DFT results

β-Si₃N₄(0001) termination carrying 6.0 NH₂ + 6.0 NH per nm², Ta atom (in C8H24N4Ta; bonded to 4 N, and to N of the surface) of the adsorbed product of the step N-H* + Ta(NMe2)5 → N-Ta(NMe2)4* + HNMe2, θ = 0.67 nm⁻²
functional: r²SCAN ΔSCF on r²SCAN+rVV10 geometries
remark: its lab check passed, but had no case like this; its calibration, in a metal, may not carry over; the product may have lower forms; less sure for a transition metal in a compound
core-level Ta 4f7/2 binding energy (from the vacuum level of the adsorbate-free surface, calibrated to one measured line): 28.56 eV

clean Ru(0001) surface, Ta atom (bonded to 5 Cl, and to 3 Ru of the surface) of intact adsorbed TaCl5, θ = 0.99 nm⁻²
functional: RPBE ΔSCF on r²SCAN+rVV10 geometries
remark: its lab check passed, but had no case like this; its calibration, in a metal, may not carry over; less sure for a transition metal in a compound
core-level Ta 4f7/2 binding energy (from the Fermi level, calibrated to one measured line): 23.86 eV

clean (100) facet of the cubic polymorph of TaN (distorted structure), surface Ta atom (bonded to 5 N, and to As of the adsorbate; 0.6 Å below the adsorbate-free surface's top heavy atom; one of 2 alike) beside reacted AsH3 (split into AsH2 (on Ta) and H (on Ta)), θ = 0.65 nm⁻²
functional: RPBE ΔSCF on r²SCAN+rVV10 geometries
remark: its lab check passed, but had no case like this; the thin slab distorts; the surface is metastable, as it has a lower form; the slab is probably too thin, so it may be 0.4 eV off; its calibration, in a metal, may not carry over; other products may be lower
core-level Ta 4f7/2 binding energy (from the Fermi level, calibrated to one measured line): 23.59 eV

α-cristobalite SiO₂ (101) with silanol number αOH = 4.9 nm⁻² (single silanols), Ta atom (in C8H24N4Ta; bonded to 4 N, and to O of the surface) of the adsorbed product of the step O-H* + Ta(NMe2)5 → O-Ta(NMe2)4* + HNMe2, θ = 0.61 nm⁻²
functional: HSE06 ΔSCF on r²SCAN+rVV10 geometries
remark: its lab check passed, but had no case like this; its calibration, in a metal, may not carry over; the product may have lower forms; less sure for a transition metal in a compound
core-level Ta 4f7/2 binding energy (from the vacuum level of the adsorbate-free surface, calibrated to one measured line): 30.26 eV

bare Si(100) in the p(2×2) buckled-dimer reconstruction, Ta atom (bonded to 5 F, and to Si of the surface) of intact adsorbed TaF5, θ = 0.85 nm⁻²
functional: HSE06 ΔSCF on r²SCAN+rVV10 geometries
remark: its lab check passed, but had no case like this; partly dissociated, with a bond stretched by over 18%; its calibration, in a metal, may not carry over; less sure, as electrons probably drifted into a level that the hole pulls down; less sure for a transition metal in a compound
core-level Ta 4f7/2 binding energy (from the vacuum level of the adsorbate-free surface, calibrated to one measured line): 32.18 eV

clean Ta(110) surface, surface Ta atom (bonded to H and 10 Ta; level with the adsorbate-free surface's top heavy atom; one of 2 alike) beside reacted H2O (split into OH (on Ta) and H (on Ta)), θ = 0.81 nm⁻²
functional: PBEsol ΔSCF on r²SCAN+rVV10 geometries
remark: other products may be lower
core-level Ta 4f7/2 binding energy (from the Fermi level, calibrated to one measured line): 22.00 eV
core-level Ta 4f7/2 binding-energy shift (relative to the substrate's own line): 0.44 eV

gaseous tantalum pentabromide (TaBr5), Ta atom (bonded to 5 Br), isolated gas-phase molecule
functional: HSE06 ΔSCF on r²SCAN+rVV10 geometries
remark: its lab check passed, but lacked some of these elements; its calibration, in a metal, may not carry over; less sure for a transition metal in a compound
core-level Ta 4f7/2 binding energy (from the vacuum level, calibrated to one measured line): 33.14 eV

clean (100) surface of TaC, surface Ta atom (bonded to 5 C; 0.2 Å below the surface's top heavy atom; one of 13 alike)
functional: RPBE ΔSCF on r²SCAN+rVV10 geometries
remark: its lab check passed, but had no case like this; its calibration, in a metal, may not carry over
core-level Ta 4f7/2 binding energy (from the Fermi level, calibrated to one measured line): 23.36 eV

gaseous (tert-butylimido)tris(dimethylamido)tantalum (Ta(NtBu)(NMe2)3), Ta atom (bonded to 4 N), isolated gas-phase molecule
functional: PBEsol ΔSCF on r²SCAN+rVV10 geometries
remark: its lab check passed, but lacked some of these elements; its calibration, in a metal, may not carry over; less sure for a transition metal in a compound
core-level Ta 4f7/2 binding energy (from the vacuum level, calibrated to one measured line): 28.61 eV

clean (110) surface of RuAl, Ta atom (bonded to 5 Cl, and to Al of the surface) of intact adsorbed TaCl5, θ = 1.00 nm⁻²
functional: RPBE ΔSCF on r²SCAN+rVV10 geometries
remark: its lab check passed, but had no case like this; its calibration, in a metal, may not carry over; at best metastable, as a reacted form is lower; less sure for a transition metal in a compound
core-level Ta 4f7/2 binding energy (from the Fermi level, calibrated to one measured line): 24.24 eV

bare Cu(111), Ta atom (bonded to 5 F, and to Cu of the surface) of intact adsorbed TaF5, coverage 1.14 per nm²
functional: PBEsol ΔSCF on r²SCAN+rVV10 geometries
remark: its lab check passed, but had no case like this; its calibration, in a metal, may not carry over; less sure for a transition metal in a compound
core-level Ta 4f7/2 binding energy (from the Fermi level, calibrated to one measured line): 26.33 eV

bare W(110), Ta atom (in Cl4Ta; bonded to 4 Cl, and to 4 W of the surface) of reacted TaCl5 (split into Cl4Ta (on W) and Cl (on W)), coverage 0.88 per nm²
functional: RPBE ΔSCF on r²SCAN+rVV10 geometries
remark: its lab check passed, but had no case like this; its calibration, in a metal, may not carry over; other products may be lower; less sure for a transition metal in a compound
core-level Ta 4f7/2 binding energy (from the Fermi level, calibrated to one measured line): 23.51 eV